Simulation summary

At the HSE06 + Boltzmann transport with a constant mean free path level, δ-Ni3Sb (structure optimized with r2SCAN, axes chosen so that b > c > a) (remark: not checked against measurements) shows a transverse orbital magnetoresistance Δρ/ρ at Bλ = 100 T nm (averaged over three axes) of 1.6 %, a transverse orbital magnetoresistance Δρ/ρ at Bλ = 1000 T nm (averaged over three axes) of 34 %, an orbital contribution to the longitudinal magnetoresistance at Bλ = 100 T nm, averaged over x, y and z of 1.1 % and an orbital contribution to the longitudinal magnetoresistance at Bλ = 1000 T nm, averaged over x, y and z of 19 %.
At the PBEsol + Boltzmann transport with a constant mean free path level, Pt3Ga7 (Im-3m) (r²SCAN geometry) (remark: not checked against measurements) shows a transverse orbital magnetoresistance Δρ/ρ at Bλ = 100 T nm (averaged over three axes) of 4.0 %, a transverse orbital magnetoresistance Δρ/ρ at Bλ = 1000 T nm (averaged over three axes) of 64 %, an orbital contribution to the longitudinal magnetoresistance at Bλ = 100 T nm, averaged over x, y and z of 2.4 % and an orbital contribution to the longitudinal magnetoresistance at Bλ = 1000 T nm, averaged over x, y and z of 34 %.
According to PBEsol + Boltzmann transport with a constant mean free path, YZn5 (P6/mmm) (r²SCAN geometry) (remark: not checked against measurements) has a transverse orbital magnetoresistance Δρ/ρ at Bλ = 100 T nm (averaged over three axes) of 2.2 %, a transverse orbital magnetoresistance Δρ/ρ at Bλ = 1000 T nm (averaged over three axes) of 48 %, an orbital contribution to the longitudinal magnetoresistance at Bλ = 100 T nm, averaged over x, y and z of 1.1 % and an orbital contribution to the longitudinal magnetoresistance at Bλ = 1000 T nm, averaged over x, y and z of 19 %.
At the r²SCAN + SOC + Boltzmann transport with a constant mean free path level, LaZn2 (Imma) (structure optimized with r2SCAN, axes chosen so that b > c > a) (remark: not checked against measurements) shows a transverse orbital magnetoresistance Δρ/ρ at Bλ = 100 T nm (averaged over three axes) of 2.2 %, a transverse orbital magnetoresistance Δρ/ρ at Bλ = 1000 T nm (averaged over three axes) of 53 %, an orbital contribution to the longitudinal magnetoresistance at Bλ = 100 T nm, averaged over x, y and z of 1.2 % and an orbital contribution to the longitudinal magnetoresistance at Bλ = 1000 T nm, averaged over x, y and z of 28 %.